DFT results

Within r2SCAN meta-GGA, ScMo₂B₂ [P4/mbm, No. 127] is found to have an occupation n_3d per Sc atom of 1.9, an occupied Sc 3d band centre relative to EF of -2.13 eV, an occupation n_4d per Mo atom of 5.2, an occupied Mo 4d band centre relative to EF of -2.48 eV, an occupation n_2p per B atom of 2.5 and an occupied B 2p band centre relative to EF of -3.65 eV.

Within r2SCAN meta-GGA, Sc₄CoRh₂Ga [R3̄m, No. 166] is found to have an occupation n_4s per Ga atom of 1.3, an occupied Ga 4s band centre relative to EF of -6.69 eV, an occupation n_4p per Ga atom of 2.7 and an occupied Ga 4p band centre relative to EF of -2.43 eV.

RbSe2IO8 [C2/m] was studied in r2SCAN meta-GGA, where its occupation n_2p per O atom equals 4.8 and its centre of gravity of the occupied O 2p states with respect to the top of the valence band equals -2.64 eV.

Within r2SCAN+rVV10, PbBrCl [Pnma] is found to have an occupation n_6s per Pb atom of 2.0, a centre of gravity of the occupied Pb 6s states with respect to the top of the valence band of -5.95 eV, an occupation n_6p per Pb atom of 1.3, an occupation n_4p per Br atom of 5.4, a centre of gravity of the occupied Br 4p states with respect to the top of the valence band of -1.06 eV and an occupation n_3p per Cl atom of 5.5.

Sr₄Cu₃In [Pmm2, No. 25] was studied in r2SCAN meta-GGA, where its occupation n_3d per Cu atom equals 9.9, its occupied Cu 3d band centre relative to EF equals -2.87 eV, its occupation n_5s per In atom equals 1.7, its occupied In 5s band centre relative to EF equals -5.44 eV, its occupation n_5p per In atom equals 3.1 and its occupied In 5p band centre relative to EF equals -1.57 eV.

Within r2SCAN+rVV10, PtAuInTe₃ [Cmcm, No. 63] is found to have an occupation n_5p per In atom of 1.7, an occupation n_5s per Te atom of 1.8, an occupied Te 5s band centre relative to EF of -11.70 eV, an occupation n_5p per Te atom of 4.2 and an occupied Te 5p band centre relative to EF of -3.51 eV.

Ti₆CN [C2/m, No. 12] was studied in r2SCAN meta-GGA, where its occupation n_3d per Ti atom equals 2.8, its occupied Ti 3d band centre relative to EF equals -1.55 eV, its occupation n_2p per C atom equals 3.4, its occupied C 2p band centre relative to EF equals -3.61 eV, its occupation n_2p per N atom equals 4.2 and its occupied N 2p band centre relative to EF equals -5.33 eV.

CuMnIrS₄ [Imma, No. 74] was studied in r2SCAN meta-GGA, where its occupation n_3d per Cu atom equals 9.6, its occupied Cu 3d band centre relative to EF equals -2.43 eV, its occupation n_3d per Mn atom equals 5.3, its occupied Mn 3d band centre relative to EF equals -3.76 eV, its occupation n_5d per Ir atom equals 7.5 and its occupied Ir 5d band centre relative to EF equals -3.07 eV.

Within r2SCAN+rVV10, C₁₈H₂₈Cl₄N₄O₁₀S₂Zn [P1̄, No. 2] is found to have an occupation n_2p per N atom of 2.8, a centre of gravity of the occupied N 2p states with respect to the top of the valence band of -4.12 eV, an occupation n_1s per H atom of 0.7, a centre of gravity of the occupied H 1s states with respect to the top of the valence band of -4.86 eV, an occupation n_3d per Zn atom of 10 and a centre of gravity of the occupied Zn 3d states with respect to the top of the valence band of -3.84 eV.

Mn₃Sb(PO₄)₄ [Pm, No. 6] was studied in r2SCAN+U, where its occupation n_3p per P atom equals 1.0, its centre of gravity of the occupied P 3p states with respect to the top of the valence band equals -6.90 eV, its occupation n_2p per O atom equals 5.0 and its centre of gravity of the occupied O 2p states with respect to the top of the valence band equals -4.85 eV.

SrRuN₃ [P2/m, No. 10] was studied in r2SCAN meta-GGA, where its occupation n_4d per Ru atom equals 6.5, its occupied Ru 4d band centre relative to EF equals -3.20 eV, its occupation n_2p per N atom equals 3.6 and its occupied N 2p band centre relative to EF equals -5.52 eV.

ZrNiAs [P63/mmc] was studied in r2SCAN meta-GGA, where its occupation n_4d per Zr atom equals 3.2, its occupied Zr 4d band centre relative to EF equals -3.15 eV, its occupation n_3d per Ni atom equals 8.8, its occupied Ni 3d band centre relative to EF equals -2.52 eV, its occupation n_4s per As atom equals 1.5 and its occupied As 4s band centre relative to EF equals -12.56 eV.

Within r2SCAN meta-GGA, LaRh₂Al₅ [Immm, No. 71] is found to have an occupation n_5d per La atom of 2.1, an occupied La 5d band centre relative to EF of -2.24 eV, an occupation n_4f per La atom of 0.2, an occupied La 4f band centre relative to EF of -1.53 eV, an occupation n_4d per Rh atom of 8.5 and an occupied Rh 4d band centre relative to EF of -3.06 eV.

Within r2SCAN+rVV10, C₂₆H₃₀N₄O₉ [C2, No. 5] is found to have an occupation n_2p per C atom of 2.8, a centre of gravity of the occupied C 2p states with respect to the top of the valence band of -4.62 eV, an occupation n_1s per H atom of 0.7, a centre of gravity of the occupied H 1s states with respect to the top of the valence band of -5.07 eV, an occupation n_2p per O atom of 4.5 and a centre of gravity of the occupied O 2p states with respect to the top of the valence band of -3.01 eV.

La3Ni2Cu9 [Immm] was studied in r2SCAN meta-GGA, where its occupation n_5d per La atom equals 2.6, its occupied La 5d band centre relative to EF equals -2.64 eV, its occupation n_4f per La atom equals 0.2, its occupied La 4f band centre relative to EF equals -2.10 eV, its occupation n_3d per Ni atom equals 8.9 and its occupied Ni 3d band centre relative to EF equals -1.51 eV.

K₃Ca(PO₄)₂ [C2/m, No. 12] was studied in r2SCAN meta-GGA, where its occupation n_3p per K atom equals 6.0, its centre of gravity of the occupied K 3p states with respect to the top of the valence band equals -11.30 eV, its occupation n_3p per P atom equals 1.0, its centre of gravity of the occupied P 3p states with respect to the top of the valence band equals -4.50 eV, its occupation n_2p per O atom equals 5.1 and its centre of gravity of the occupied O 2p states with respect to the top of the valence band equals -2.29 eV.